Calculated properties

At the r2SCAN+rVV10 level, InGeF3 [P21/m] shows a stiffness matrix element C46 of -1.6 GPa.
According to r2SCAN, Sc4Co2CuZn [#166] has a stiffness matrix element C11 of 162 GPa, a stiffness matrix element C12 of 58.5 GPa, a stiffness matrix element C13 of 50.2 GPa, a stiffness matrix element C33 of 171 GPa, a stiffness matrix element C44 of 44.6 GPa and a stiffness matrix element C14 of -11.1 GPa.
According to r2SCAN, Mn3Al2Ge [#65] has a stiffness matrix element C11 of 206 GPa, a stiffness matrix element C12 of 54.6 GPa, a stiffness matrix element C13 of 65.0 GPa, a stiffness matrix element C22 of 211 GPa, a stiffness matrix element C23 of 63.5 GPa and a stiffness matrix element C33 of 156 GPa.
At the r2SCAN level, Ca13Pd2 [#2] shows a stiffness matrix element C11 of 34.7 GPa, a stiffness matrix element C12 of 10.6 GPa, a stiffness matrix element C13 of 10.5 GPa, a stiffness matrix element C22 of 33.7 GPa, a stiffness matrix element C23 of 13.2 GPa and a stiffness matrix element C33 of 33.7 GPa.
According to r2SCAN+rVV10, KGaSe2 [#15] has a stiffness matrix element C44 of 8.7 GPa, a stiffness matrix element C55 of 8.7 GPa, a stiffness matrix element C66 of 28.6 GPa, a stiffness matrix element C15 of 0.1 GPa, a stiffness matrix element C25 of 0.1 GPa and a stiffness matrix element C35 of 0.0 GPa.
According to r2SCAN+rVV10, Ba2Mg2Sb3 [#12] has a stiffness matrix element C44 of 29.8 GPa, a stiffness matrix element C55 of 27.7 GPa, a stiffness matrix element C66 of 20.6 GPa, a stiffness matrix element C15 of -6.6 GPa, a stiffness matrix element C25 of 3.5 GPa and a stiffness matrix element C35 of -1.9 GPa.
At the r2SCAN level, ordered Ba0.75Ca0.25Mg [#123] shows a stiffness matrix element C11 of 25.7 GPa, a stiffness matrix element C12 of 14.4 GPa, a stiffness matrix element C13 of 14.1 GPa, a stiffness matrix element C33 of 28.0 GPa, a stiffness matrix element C44 of 17.6 GPa and a stiffness matrix element C66 of 21.1 GPa.
At the r2SCAN level, Ti4Ta2NbMo2 [#2] shows a stiffness matrix element C24 of 7.9 GPa, a stiffness matrix element C25 of -8.0 GPa, a stiffness matrix element C26 of -3.4 GPa, a stiffness matrix element C34 of -6.3 GPa, a stiffness matrix element C35 of 5.6 GPa and a stiffness matrix element C36 of -10.5 GPa.
According to r2SCAN, Ba2Ag2Au [#38] has a stiffness matrix element C11 of 45.0 GPa, a stiffness matrix element C12 of 25.8 GPa, a stiffness matrix element C13 of 18.3 GPa, a stiffness matrix element C22 of 51.5 GPa, a stiffness matrix element C23 of 21.4 GPa and a stiffness matrix element C33 of 58.3 GPa.
At the r2SCAN level, RbCO3 [#15] shows a stiffness matrix element C11 of 26.3 GPa, a stiffness matrix element C12 of 20.0 GPa, a stiffness matrix element C13 of 21.0 GPa, a stiffness matrix element C22 of 60.4 GPa, a stiffness matrix element C23 of 21.2 GPa and a stiffness matrix element C33 of 56.1 GPa.
At the r2SCAN level, BaAuGa2Sn [#107] shows a stiffness matrix element C11 of 81.8 GPa, a stiffness matrix element C12 of 46.6 GPa, a stiffness matrix element C13 of 45.5 GPa, a stiffness matrix element C33 of 80.6 GPa, a stiffness matrix element C44 of 28.1 GPa and a stiffness matrix element C66 of 26.4 GPa.
At the r2SCAN+rVV10 level, Ba2SiAs2 [P21/c] shows a stiffness matrix element C44 of 20.5 GPa, a stiffness matrix element C55 of 24.1 GPa, a stiffness matrix element C66 of 30.8 GPa, a stiffness matrix element C15 of 6.6 GPa, a stiffness matrix element C25 of -7.3 GPa and a stiffness matrix element C35 of 8.9 GPa.
At the r2SCAN level, Eu3Ga5 [#63] shows a stiffness matrix element C44 of 28.4 GPa, a stiffness matrix element C55 of 51.7 GPa and a stiffness matrix element C66 of 38.2 GPa.
At the r2SCAN+rVV10 level, BaAg2HfS4 [#23] shows a stiffness matrix element C11 of 84.3 GPa, a stiffness matrix element C12 of 38.2 GPa, a stiffness matrix element C13 of 31.4 GPa, a stiffness matrix element C22 of 56.9 GPa, a stiffness matrix element C23 of 26.0 GPa and a stiffness matrix element C33 of 62.5 GPa.
At the r2SCAN+rVV10 level, Ba6GeP2 [#12] shows a stiffness matrix element C11 of 34.9 GPa, a stiffness matrix element C12 of 12.9 GPa, a stiffness matrix element C13 of 14.7 GPa, a stiffness matrix element C22 of 32.1 GPa, a stiffness matrix element C23 of 15.4 GPa and a stiffness matrix element C33 of 31.4 GPa.
According to r2SCAN+rVV10, CdSnSbAs [R3m] has a stiffness matrix element C11 of 87.0 GPa, a stiffness matrix element C12 of 40.4 GPa, a stiffness matrix element C13 of 23.5 GPa, a stiffness matrix element C33 of 77.4 GPa, a stiffness matrix element C44 of 13.1 GPa and a stiffness matrix element C14 of -4.9 GPa.
According to r2SCAN, NaAsS2 [#14] has a stiffness matrix element C11 of 35.0 GPa, a stiffness matrix element C12 of 8.8 GPa, a stiffness matrix element C13 of 10.1 GPa, a stiffness matrix element C22 of 37.2 GPa, a stiffness matrix element C23 of 7.0 GPa and a stiffness matrix element C33 of 64.5 GPa.
According to r2SCAN, BiMg2O4 [#12] has a stiffness matrix element C46 of 24.3 GPa.
According to r2SCAN, TiTe [I41md] has a stiffness matrix element C11 of 173 GPa, a stiffness matrix element C12 of 73.7 GPa, a stiffness matrix element C13 of 58.8 GPa, a stiffness matrix element C33 of 144 GPa, a stiffness matrix element C44 of 56.0 GPa and a stiffness matrix element C66 of 94.3 GPa.
At the r2SCAN level, La3IrPt2Sn3 [#189] shows a stiffness matrix element C11 of 161 GPa, a stiffness matrix element C12 of 59.9 GPa, a stiffness matrix element C13 of 82.4 GPa, a stiffness matrix element C33 of 181 GPa and a stiffness matrix element C44 of 53.0 GPa.
According to r2SCAN, SrAl2As2 [#10] has a stiffness matrix element C46 of 5.5 GPa.
At the r2SCAN level, Sr2Ag4In5 [#71] shows a stiffness matrix element C11 of 90.1 GPa, a stiffness matrix element C12 of 31.1 GPa, a stiffness matrix element C13 of 28.1 GPa, a stiffness matrix element C22 of 70.1 GPa, a stiffness matrix element C23 of 32.1 GPa and a stiffness matrix element C33 of 123 GPa.
At the r2SCAN level, Ac2O2Se [#164] shows a stiffness matrix element C11 of 142 GPa, a stiffness matrix element C12 of 63.2 GPa, a stiffness matrix element C13 of 59.0 GPa, a stiffness matrix element C33 of 150 GPa, a stiffness matrix element C44 of 55.0 GPa and a stiffness matrix element C14 of -7.6 GPa.
At the r2SCAN level, Rh2PdZn3 [#123] shows a stiffness matrix element C11 of 249 GPa, a stiffness matrix element C12 of 153 GPa, a stiffness matrix element C13 of 149 GPa, a stiffness matrix element C33 of 252 GPa, a stiffness matrix element C44 of 101 GPa and a stiffness matrix element C66 of 105 GPa.
At the r2SCAN level, CuAlF6 [R-3] shows a stiffness matrix element C15 of -7.5 GPa.
At the r2SCAN+rVV10 level, Y3AlSe2 [#71] shows a stiffness matrix element C44 of 33.6 GPa, a stiffness matrix element C55 of 80.7 GPa and a stiffness matrix element C66 of 29.1 GPa.
At the r2SCAN level, WTe3O12 [#3] shows a stiffness matrix element C44 of 56.0 GPa, a stiffness matrix element C55 of 19.2 GPa, a stiffness matrix element C66 of 37.8 GPa, a stiffness matrix element C15 of -0.3 GPa, a stiffness matrix element C25 of -6.3 GPa and a stiffness matrix element C35 of -1.1 GPa.
At the r2SCAN level, Hf2MnAg [P4/mmm] shows a stiffness matrix element C11 of 246 GPa, a stiffness matrix element C12 of 68.5 GPa, a stiffness matrix element C13 of 115 GPa, a stiffness matrix element C33 of 162 GPa, a stiffness matrix element C44 of 59.5 GPa and a stiffness matrix element C66 of 30.2 GPa.
At the r2SCAN+rVV10 level, Cs2GeSe2S [#12] shows a stiffness matrix element C46 of -0.2 GPa.
According to r2SCAN, MnPd5Al2 [#139] has a stiffness matrix element C11 of 226 GPa, a stiffness matrix element C12 of 113 GPa, a stiffness matrix element C13 of 143 GPa, a stiffness matrix element C33 of 195 GPa, a stiffness matrix element C44 of 91.0 GPa and a stiffness matrix element C66 of 60.3 GPa.
At the r2SCAN+U level, V4O9 [#62] shows a stiffness matrix element C44 of 70.8 GPa, a stiffness matrix element C55 of 39.3 GPa and a stiffness matrix element C66 of 41.0 GPa.
At the r2SCAN level, LiLaTh2N4 [#63] shows a stiffness matrix element C44 of 73.0 GPa, a stiffness matrix element C55 of 63.0 GPa and a stiffness matrix element C66 of 10.9 GPa.